First-principles data

PBEsol ΔSCF on r2SCAN+rVV10 geometries run on p(2×1)-O/Mo(110) (0.5 ML, threefold hollow), surface Mo atom (bonded to H, O and 10 Mo, and to O of the adsorbate; 1.1 Å below the adsorbate-free surface's top heavy atom) beside the adsorbed product of the step MeOH → OMe* + H* (MeOH dissociates at a bond to H), coverage 0.89 per nm² (remark: the product may have lower forms) finished: core-level Mo 3d5/2 binding energy (from the Fermi level, calibrated to one measured line) = 228.18 eV, core-level Mo 3d5/2 binding-energy shift (relative to the substrate's own line) = 0.29 eV